DFT results

formula & symmetry & system & method & remark & result \\
\hline
Al$_{3}$Fe$_{4}$Mn & P4/mmm & - & r²SCAN & doubtful: it relaxed to a cell whose proportions differ from the given one's by over 8% & magnetic moment 1.50 Bohr magnetons per atom \\
TlCdSbS & R3m & - & MACE-MPA-0 (machine-learned potential) & without LO-TO splitting & maximum zone-center phonon frequency (no LO-TO splitting) 207 cm⁻¹ \\
Al$_{2}$Ni$_{2}$PtCu & Amm2 & -1.6% [001] uniaxial strain & LDA & - & density of states N(E) averaged over approximately E$_{F}$ ± 0.2 eV 0.435 states/eV per atom \\
HfMgN$_{2}$ & P3m1 & - & PET-OMAD-S+D3(BJ) (machine-learned potential) & - & c$_{44}$ 8.35 GPa; ν (Hill average) 0.377; longitudinal sound speed in the polycrystalline material 5.610 km s⁻¹; transverse wave speed c$_{T}$ in a polycrystalline solid 2.492 km s⁻¹; elastic-constant Debye temperature T$_{D}$ 365.3 K \\
Sn$_{7}$Rh$_{2}$Ca & I4/mmm & - & PBEsol & - & density of states N(E) averaged over approximately E$_{F}$ ± 0.2 eV 0.453 states/eV per atom; Hill-averaged shear modulus G$_{H}$ 25.10 GPa; Hill-averaged Young's modulus 68.02 GPa; c$_{11}$ 116.2 GPa; c$_{12}$ 69.42 GPa; c$_{13}$ 56.43 GPa \\
GaNiCoTa & P4$_{2}$/mmc & - & HSE12s & - & density of states N(E) averaged over approximately E$_{F}$ ± 0.4 eV 0.190 states/eV per atom; DOS spin polarization near E$_{F}$ 30.43 %; largest single-site spin moment (m$_{max}$) 1.744 μ_B \\
Au2CuIn & I-4m2 & - & r²SCAN & - & atomic volume 16.9 Å³/atom \\
In$_{2}$Al$_{4}$As$_{5}$Bi & P3m1 & under biaxial strain of -2.25% in the (0001) plane & PBEsol & - & elastic strain energy 10.99 meV per atom; average in-plane stress (tensile positive) -2.997 GPa \\
Ba4Sn3O10 & I4/mmm & - & rigid-ion Morse (force field) & - & incompressibility 126 GPa \\
CSe2 & Pbcn & - & DD-PBE0 & - & calculated minimum direct band gap 4.225 eV \\
RuMoNb$_{2}$ & P4/mmm & - & r²SCAN & - & length of lattice vector a 3.193 Å; c-axis length 6.378 Å; ρ 9.778 g/cc; avg. NN distance r$_{NN}$ 2.759 Å \\
Co$_{6}$TaMg & P4/mmm & - & HSE06 & - & calculated band gap 0.00 eV \\